* N/AlN(0001) (top Al atoms 3/4 NH$_2$, 1/4 NH$_3$), coverage of 1.00 nm⁻²: HSE06-D3//r2SCAN+rVV10 (remark: not checked against measurements; the slab has an unscreened polarization field; at best metastable, as a reacted form is lower in r2SCAN+rVV10) E$_{slab}$+ads − E$_{slab}$ − E$_{ads}$,free -1.01 eV, E$_{ad}$ referenced to 0.5 N$_2$ 3.89 eV
* fourth intermediate in the aqueous cleavage of the Si-N bond of Si(NH2)2F-NHSiH3 (a cluster model of silicon nitride) by HF with HCl, 3 further explicit waters, etchant at 1 mol/L, its parts already together, associative path; at this point: adduct: B3LYP-D4/C-PCM r(Si–N_leaving) 1.932 Å, new Si–O bond length 1.721 Å, angle between the newly formed bond and the leaving-group bond 88 °
* HBr on fluorinated bixbyite In$_2$O$_3$(111) (3.4 bridging F/nm²), adsorbed without dissociation, 0.56/nm²: RPBE-D3//r2SCAN+rVV10 (remark: not checked against measurements; at best metastable, as a reacted form is lower in r2SCAN+rVV10) E$_{slab}$+ads − E$_{slab}$ − E$_{ads}$,free -0.39 eV
* C vacancy near the interface of SiO2 on 4H-SiC(11-20), in 4H-SiC, 6.8 Å from interface 2, site coordinated by 4 Si: HSE06 (remark: one site in one model; this method missed its lab check) E$_t$ − E$_v$ (+2/+1), 4H-SiC 1.57 eV, depth of the +2/+1 charge transition level below the conduction band edge of 4H-SiC 1.57 eV, (+2/+1) charge transition level above the VBM of amorphous SiO$_2$ 3.70 eV, E$_C$ − E$_t$ (+2/+1, a-SiO$_2$) 3.77 eV, E$_t$ − E$_v$ (+1/0), 4H-SiC 1.62 eV, depth of the +1/0 charge transition level below the conduction band edge of 4H-SiC 1.52 eV
* amorphous Ga-Zn-O with Ga:Zn = 2:1, O atom (bonded to 2 Ga and 1 Zn; 3.24 Å from the defect) at interstitial H (charge -1; as H on metal; nearest metals Ga at 1.6 Å, Zn at 1.8 Å, Ga at 2.9 Å, Ga at 3.2 Å and Zn at 3.2 Å): LAK on r2SCAN geometries (remark: such values missed their lab check; a learned potential made the glass; usually not the lowest form at this charge; includes a lasting rearrangement of the glass) ¹⁷O quadrupolar coupling constant C_Q 4.73 MHz
* uncovered (110) face of molybdenum, Cl atom (in Cl3Ti; bonded to Ti, and to 2 Mo of the surface; Cl-Ti 2.46 Å, Cl-surface Mo 2.56 to 2.87 Å) of the adsorbed product of the step TiCl4 → TiCl3* + Cl*, surface coverage 0.89 nm⁻²: r2SCAN ΔSCF on r2SCAN+rVV10 geometries (remark: its lab check passed, but had no case like this; the product may have lower forms) Cl 2p3/2 core-electron binding energy (CEBE) from E$_F$ on a scale anchored to one measured line 199.27 eV
* a (001) superlattice of rutile TiO2 and ZrO2, 5 and 1 cation planes in turn, stress-free, space group Cmcm, the ideal rutile cell's axes a ≤ b, single domain at 0 K and fixed strain: r2SCAN+rVV10 with PBEsol's Born charges and ε∞ (remark: this method missed its lab check; the rutile cell can't hold a distortion that may lower it; a very soft mode makes the permittivity uncertain normal to the layers; functionals disagree over twofold along one direction; undoped rutile TiO2 comes out much too soft) lowest principal static dielectric constant 65.9, second-largest principal static dielectric constant 144, largest principal zero-frequency dielectric constant 590
* amorphous phase of In-Ga-Zn-O with 4:1:1 cation stoichiometry, O atom (bonded to 4 In at 2.11 to 2.32 Å), defect-free quenched configuration #1: LAK on r2SCAN geometries (remark: such values missed their lab check; a learned potential made the glass) ¹⁷O quadrupolar coupling constant C_Q 2.45 MHz
* amorphous phase of In-Ga-Zn-O with 5:1:6 cation stoichiometry, In atom (bonded to 5 O; 3.76 Å from the defect) at an O vacancy (charge 0; the missing O was bonded to 1 In and 3 Zn; nearest metals In at 1.5 Å, Zn at 1.5 Å, Zn at 2.4 Å, Zn at 2.9 Å and In at 3.5 Å): r2SCAN (remark: such values missed their lab check, which had only other elements; a learned potential made the glass; it may ionize in a larger cell) nuclear quadrupole interaction constant C_Q(¹¹⁵In) 77 MHz, EFG asymmetry parameter η 0.81
* gaseous SeS⁻, doublet, anion of: selenium monosulfide: ωB97X-D3(BJ) d(Se–S) 2.124 Å
* clean (110) facet of W, reaction [CHO2]* + MoCl5 → Cl* + [CHO2]MoCl4* at a full inhibitor layer of HCOOH (bound by HCOOH → CHO2* + ½ H2; 7.4 per nm²), 1.48 nm² supercell, gas pressure 10 Pa: transition-state theory on r2SCAN+rVV10 (remark: not checked against measurements; the product can fall back, so it assumes a further step that takes 1 s; with estimated vibrations) log10 of the net rate per site in s⁻¹ at 250 °C, ignoring competing reactions -4.3, log10 of the net rate per site in s⁻¹ at 400 °C, ignoring competing reactions -3.6, log10 of the net rate per site in s⁻¹ at 550 °C, ignoring competing reactions -5.1
* perovskite polymorph of CaHfO$_3$, film orientation: (001), biaxial strain: +1%, SG: P21/m, axes: pseudocubic, a ≤ b: LDA (remark: the same calculation in PBEsol on the r2SCAN+rVV10 structure missed its lab check) clamped-ion permittivity ε$_∞$,a 4.49, relative permittivity at optical frequencies for E ∥ b 4.43, ε$_∞$ (E ∥ c) 4.48